Calculations on diffusion of interstitial Os in AlTiN₂ (I4₁/amd) (chemically ordered alloy) with optB86b-vdW on r²SCAN geometries (remark: not checked against measurements) yield a migration barrier (along [100]) of 1.91 eV, a migration barrier (in all three dimensions) of 1.99 eV and a solution energy at the highest saddle (against bulk Os) of 12.09 eV.
With DFT (PBEsol), we obtain for zinc blende Zn₀.₆₇Mg₀.₃₃O doped with Ga on 4.17% of cation sites, charge-compensated by cation vacancies on 2.08% of cation sites (no applied stress, one SQS realization with cell contents Zn₂₉Mg₁₆Ga₂O₄₈) (remark: not checked against measurements) a lattice constant a of 4.555 Å.
With RPBE//rev-vdW-DF2, we obtain for the elementary step HCOOH* → HCO* + OH* over Ru(0001) in the presence of 4.9 preadsorbed C₂H₅ species per nm² (surface cell area 1.02 nm²) (remark: the layer has a lower arrangement that the search missed; the search may have missed a lower arrangement of the layer; any barrier to entering the layer is left out) an energy of the transition state relative to the gas-phase reactant of 1.04 eV.
Calculations on C_O in MgO (total magnetic moment 1 μB for q = -1 and 0 μB for q = -2) with HSE06 + one-dimensional multiphonon theory (remark: the carrier changes its orbital on the way; other routes probably dominate; depends on where the coupling is taken; such values missed their lab check badly, and real capture can be far faster) yield a direct multiphonon capture cross-section at 300 K (electron capture at charge -1) of 1.9e-23 cm², a direct multiphonon capture cross-section at 150 K (electron capture at charge -1) of 4.4e-24 cm², a direct multiphonon capture cross-section at 450 K (electron capture at charge -1) of 4.3e-23 cm², a direct multiphonon capture coefficient at 300 K (electron capture at charge -1) of 3.8e-16 cm³/s and an activation energy of the capture cross-section near 300 K (electron capture at charge -1) of 0.05 eV.
With LC-ωPBE-D3(BJ)/SMD//B3LYP-D4, we obtain for cleavage of the Si–C bond in Si(OH)F₂-CH₃, a molecular model of low-k organosilicate glass, by aqueous HF + H₃O⁺ (with 3 extra waters treated explicitly, 1 mol L⁻¹ preassembled etchant, via an associative path other than the lowest path identified) (remark: this method missed its lab check) a Gibbs energy barrier at 25 °C (largest rise from the reactants or any minimum reached first) of 155.8 kJ/mol.
Calculations on the etch step (*O)3SiF + HCl(g) + NH3(g) → (*O)2SiClF + *OH + NH3(g) (HCl breaking the Si-O back bond, with NH3 as the proton's relay) on α-cristobalite SiO₂ cut along the (101) plane and hydroxylated to 4.9 Q³ Si–OH groups per nm² (1.63 nm² surface cell) with r²SCAN+rVV10 (remark: not checked against measurements; a better way to the gas may need less; the product is barely a minimum) yield a desorption energy of the gaseous product of 0.62 eV.
Calculations on a Zn atom (bonded to 4 O; to 5 O without the defect; 3.93 Å from the defect) at an O vacancy with one H 4.1 Å away (charge -1; as H on metal; the missing O was bonded to 1 In and 3 Zn; the metals nearest to the vacant site are In at 1.4 Å, Zn at 1.8 Å, Zn at 2.1 Å, Zn at 2.7 Å and Zn at 3.3 Å) in a-In-Zn-O (cation ratio In:Zn = 1:3) with r2SCAN meta-GGA (remark: not checked against measurements; a learned potential made the glass; it may ionize in a larger cell; metals trap two of the electrons, and in HSE06 such forms are almost never as stable as charge +1; without the cell's charged background, about 0.2 eV higher per unit of positive charge; with the core hole its sign may differ) yield an initial-state Zn 1s binding-energy shift (relative to its element's mean in the defect-free film) of 0.11 eV and an initial-state Zn 1s binding-energy shift (relative to the same atom without the defect) of -0.22 eV.
With DD-PBE0 on HSE06 geometries, we obtain for Ca on Al's site next to interstitial Cu in alpha-Al2O3 (R-3c) (charge -1, spin 1/2, about C3 symmetry, nucleus: Cu with 6 O at 2.10 to 2.24 Å and 1 Al at 2.14 Å, part of the defect, 2.14 Å from the atom with the most spin) (remark: this charge is never the stable one) a net spin on the atom (in its Voronoi cell) of 0.227 electrons.
With RPBE, we obtain for H diffusion along the coincidence interface of Ru(0001) with N-terminated wurtzite AlN(000-1) (matched at 4:3 surface cells, rotated by 30°, AlN strained by 0.5% and 0.5%) (remark: the same calculation in r2SCAN missed its lab check; an idealized interface) a migration barrier of the interstitial H (along [2-1-10]) of 0.49 eV and a migration barrier of the interstitial H (along [01-10]) of 0.49 eV.
Calculations on dissociation of adsorbed SiH₂I₂ into SiH₂I* and I* on the Co/Si-terminated (100) surface of CoSi at an I precoverage of 5.1 nm⁻² (surface cell area 1.17 nm²) with r²SCAN+rVV10//rev-vdW-DF2 (remark: the same calculation in rev-vdW-DF2 missed its lab check on clean surfaces' barriers; the layer rearranges into a higher form than its reference, and a lower one may exist; the search may have missed a lower arrangement of the layer; any barrier to entering the layer is left out; only an estimate, as no saddle converged; the slab's lower magnetic state isn't used) yield an energy of the transition state relative to the gas-phase reactant of 0.85 eV.
With r2SCAN meta-GGA, we obtain for Nb migration by the interstitial mechanism in Ni3Si (Pm-3m) a Bader charge of Nb (at the transition state) of 1.18 e, a magnetic moment of Nb (at the transition state) of 0 μB, a relaxation volume (at the transition state) of 32.0 Å³, a shortest Nb-Ni distance (at the transition state) of 2.18 Å and a shortest Nb-Si distance (at the transition state) of 2.36 Å.
With HSE06 hybrid DFT, we obtain for Cu_Zn–N_O in ZnO (charge +3, spin 1/2, about Cs symmetry, nucleus: O with 4 Zn at 1.89 to 1.99 Å, 4.05 Å from the atom with the most spin) (remark: may be spin-contaminated) a principal ¹⁷O hyperfine value (smallest in size) of -0.95 MHz, a principal ¹⁷O hyperfine value (middle in size) of -0.96 MHz, a principal ¹⁷O hyperfine value (largest in size) of -3.57 MHz and a core-polarization part of the isotropic ¹⁷O hyperfine coupling of 0.51 MHz.
Calculations on the gas-phase dissociative ionization e⁻ + PH(NEtMe)2 → P(NEtMe)2 + H⁺ + 2 e⁻ with ωB97M-V//ωB97X-D3(BJ) (remark: not checked against measurements) yield a thermochemical threshold energy at 0 K of 16.69 eV.
Calculations on a Cl atom (bonded to Ti of the surface) of the adsorbed product of the step BCl3 → BCl2* + Cl* on bare TiN(100) (coverage 0.86 per nm²) with PBEsol ΔSCF on r²SCAN+rVV10 geometries (remark: its lab check passed, but had no case like this; the product may have lower forms) yield a core-level Cl 2p3/2 binding energy (from the Fermi level, calibrated to one measured line) of 197.99 eV.
Calculations on CH₃ on Al-terminated Al₃Ta(110) with 2.9 preadsorbed C₂H₅ per nm² (surface cell area 1.4 nm²) with rev-vdW-DF2 yield a shortest bond from adsorbate C to surface Al of 2.01 Å and a C-H bond length within the adsorbate of 1.10 Å.
Calculations on an O atom (neighbours Ga at 1.82 Å (which has 4 O), Ga at 1.87 Å (4 O), In at 2.27 Å (6 O); 2.66 Å from the defect) at an O vacancy (charge +2; the missing O was bonded to 2 Ga and 1 Zn; nearest metals Ga at 2.5 Å, Zn at 2.7 Å, Ga at 2.7 Å, Ga at 2.9 Å and Ga at 3.1 Å) in a-InGaZnO (In:Ga:Zn = 1:2:1) (convolved with a 1 eV broadening function, energies calibrated on the observed peak of ZnO) with r²SCAN with a full core hole (remark: such values missed their lab check; a learned potential made the glass) yield an onset of the O K-edge absorption (where the cross-section reaches 0.25 Mb) of 532.32 eV, a centroid of the O K-edge absorption (over 528 to 548 eV) of 538.15 eV, a peak energy of the O K-edge absorption (1st of 2 peaks) of 534.0 eV and a peak energy of the O K-edge absorption (2nd of 2 peaks) of 537.3 eV.
Calculations on B3 (zinc blende) Al₀.₆₇Sc₀.₃₃N substitutionally doped with 4.17 cation% Si and 4.17 anion% C (no applied stress, one SQS realization with cell contents Al₃₀Sc₁₆Si₂C₂N₄₆) with r²SCAN+rVV10 (remark: not checked against measurements) yield an energy relative to the wurtzite phase of 102.9 meV per formula unit.
With r2SCAN meta-GGA, we obtain for GB diffusion of Cl in fcc Rh, Σ9 (221)[11̄0] symmetric tilt boundary (remark: this method missed its lab check) an energy of the substitutional Cl above the most stable state of Cl there of 0.00 eV, an energy of the pair of substitutional Cl and a vacancy on Rh sites above the most stable state of Cl there of 0.44 eV and an energy of the Cl interstitial or interstitialcy above the most stable state of Cl there of 0.64 eV.
Calculations on V_O near the GeO₂/Ge(001) interface (2.1 Å into the amorphous GeO2 from interface 1, total charge 0, reaction: Ge-Ge + HF → Ge-F + H-Ge) with HSE06 + transition-state theory with a kT/h prefactor (remark: one path at one site in one model; not checked against measurements) yield a log10 of the zero-point-corrected reverse rate per second (at 125 °C) of -6.0 and a log10 of the zero-point-corrected reverse rate per second (at 400 °C) of 2.0.
With r²SCAN+rVV10, we obtain for one F atom on free-standing pristine monolayer 1H-MoS2 (remark: r2SCAN+rVV10 missed the one such barrier measured; bonds of the sheet break open; the atom probably desorbs more easily than it passes) a barrier to pass through the sheet from where it lands of 3.13 eV.
With r²SCAN on HSE06 geometries, we obtain for Sr on Hf's site next to Y on Hf's site in HfO2 (Pca21) (charge 0, spin 1/2, about C1 symmetry, nucleus: O with 3 Hf at 2.06 to 2.22 Å and 1 O at 2.33 Å, 2.33 Å from the atom with the most spin) (remark: a lower, rearranged state exists; the electron may be partly the host's own) a quadrupole coupling eQVzz/h of ¹⁷O of -3.47 MHz and a net spin on the atom (in its Voronoi cell) of 0.249 electrons.
Calculations on Cr_Si in Si₂CN₄ (Aea2) with r²SCAN with HSE06 band edges (remark: less sure for a partly filled d or f shell; the carriers may be the host's own; a charge may not be stable; the host's gap may be too narrow; this method missed its lab check) yield a transition level above valence band (-1/-2) of 4.58 eV and a transition level below conduction band (-1/-2) of 1.19 eV.
With r2SCAN meta-GGA, we obtain for a Ga atom (bonded to 5 O; to 4 O without the defect; 3.74 Å from the defect) at an O vacancy (charge +2; the missing O was bonded to 2 Ga and 1 Zn; nearest metals Zn at 2.0 Å, Ga at 2.2 Å, Ga at 2.9 Å, Zn at 3.3 Å and Ga at 3.5 Å) in a-Ga-Zn-O (cation ratio Ga:Zn = 1:1) (remark: not checked against measurements; a learned potential made the glass; without the cell's charged background, about 0.2 eV higher per unit of positive charge; with the core hole its sign may differ) an initial-state Ga 1s binding-energy shift (relative to its element's mean in the defect-free film) of -0.21 eV and an initial-state Ga 1s binding-energy shift (relative to the same atom without the defect) of -0.13 eV.
With r2SCAN meta-GGA, we obtain for a vanadium substitutional on Si in 3C-SiC (total magnetic moment 1 μB for q = 0 and 2 μB for q = -1) (remark: one charge would lose its carrier to a band; such energies were too low in their lab check) a vertical photoionization energy (electron release from charge -1) of 0.19 eV and a vertical emission energy if radiative (hole capture at charge -1) of 1.53 eV.
Calculations on CCHCH₂CHCCHCHC(ads) on Pt(111) with rev-vdW-DF2 yield a net Bader charge on the adsorbate of -0.31 e, a work function change on adsorption (one adsorbate per 1.29 nm²) of -1.16 eV and a highest harmonic wavenumber of the adsorbate of 3094 cm-1.
Calculations on Mg diffusing by the vacancy mechanism in Al₃Ni₂ (P3̄m1) (substitutional on the Al site, paired with V_Al) with r2SCAN meta-GGA (remark: not checked against measurements; the host rearranges differently round the pair and the lone vacancy; in the lowest pair an atom of Ni has filled the Al vacancy and left its own site empty) yield a solute-vacancy binding energy (positive if they attract) of 0.26 eV.
With LAK on r²SCAN geometries, we obtain for a Zn atom (bonded to 5 O; 3.14 Å from the defect) at an O vacancy (charge +2; the missing O was bonded to 3 Ga; nearest metals Ga at 2.2 Å, Ga at 2.5 Å, Ga at 2.6 Å, Ga at 3.1 Å and Zn at 3.1 Å) in a-Ga-Zn-O (cation ratio Ga:Zn = 5:1) (remark: such values missed their lab check; a learned potential made the glass) a quadrupole coupling C_Q of ⁶⁷Zn of 9.6 MHz.
With HSE06-D3(BJ)//r²SCAN+rVV10, we obtain for the etch step (*N)2(*NH)Zr(NH2) + HF(g) + H2O(g) → (*N)2(*NH)ZrF + H2O(g) + NH3(g) (HF replacing NH2, with H2O as the proton's relay; Zr in place of the reacting Si atom; the site also has a dative bond to *NH) on β-Si₃N₄(0001) (NH₂: 6.0 nm⁻², NH: 6.0 nm⁻²) (1.50 nm² surface cell) (remark: not checked against measurements; a proton is already shared or passed in the adsorbed state) a co-adsorption energy of both molecules before reaction (negative if bound) of -1.39 eV.
Calculations on Ta_Hf–Hᵢ in ordered Hf₀.₅Zr₀.₅O₂ (Pc) (ordered alloy, lowest-energy configuration for each charge state) with DD-r²SCAN (remark: not checked against measurements) yield a transition level above valence band (-1/-2) of 5.43 eV, a pressure coefficient of the transition level's height above the valence band (-1/-2) of 16 meV/GPa and a pressure coefficient of the transition level's depth below the conduction band (-1/-2) of -3 meV/GPa.
With r2SCAN meta-GGA, we obtain for an O vacancy near the interface of orthorhombic HfO2(100) on amorphous Al2O3 (0.8 Å into the orthorhombic HfO2 from interface 1, at a site bonded to 1 Al + 2 Hf, Fermi level at the VBM of orthorhombic HfO2, against O2 molecules) (remark: one site in one model; not checked against measurements) a formation energy (charge +2) of -0.87 eV, a formation energy (charge +1) of 2.82 eV and a formation energy (charge 0) of 6.73 eV.
With r2SCAN meta-GGA, we obtain for antipolar o-Hf₀.₅Zr₀.₅O₂ (Pbca) with 3.12% Sr cation substitution compensated by 1.56% vacancies on the O sublattice (in-plane lattice fixed to the polar phase's (001) plane at +2% biaxial strain, most stable orientation of this phase, one Zr₁₆Hf₁₅SrO₆₃ special quasirandom structure) (remark: not checked against measurements) a shortest edge of the pseudocubic cell of 4.966 Å, a middle edge of the pseudocubic cell of 5.158 Å and a longest edge of the pseudocubic cell of 5.383 Å.
With r2SCAN meta-GGA, we obtain for Sb_Mg in ordered Mg₀.₂₅Zn₀.₇₅Se (P4̄3m) (chemically ordered alloy) a local moment on the Sb atom (charge 0, in its PAW sphere) of 0.31 μB.